Calculations on a V_O–2F complex near the a-SiO₂/monolayer MoS₂ interface (d_int = 1.8 Å (in a-SiO₂, from interface #1)) with HSE06+D3(BJ) (remark: one site in one model; shallow levels aren't counted) yield a lowest-energy charge state throughout the monolayer MoS₂ gap of 0.00 e. With r2SCAN+rVV10, we obtain for an O vacancy near the interface of amorphous Al2O3 on monolayer MoS2 (3.7 Å into the amorphous Al2O3 from interface 1, at a site bonded to 3 Al) (remark: one site in one model; shallow levels aren't counted; includes a wider rearrangement of the stack; the defect moves or rebonds away from this site; a lower structure may be missing) a lowest-energy charge state throughout the monolayer MoS₂ gap of 2 e.